We ran DFT-PBEsol on Ca$_{4}$GaSn (space group P4/mmm, No. 123) (remark: doubtful) and found that its phonon-induced electrical resistivity parallel to the basal plane at 300 K is 63.19 uOhm cm, its 300 K lattice-scattering resistivity along c is 281.9 uOhm cm, its electron-phonon coupling parameter is 0.315 and its electron mean free path λ (300 K) is 3.678 nm.

When Y$_{6}$Pd$_{2}$LiZn$_{3}$ (space group I4mm, No. 107) is calculated with r2SCAN+SOC, the mean atomic volume is 22 Å³/atom.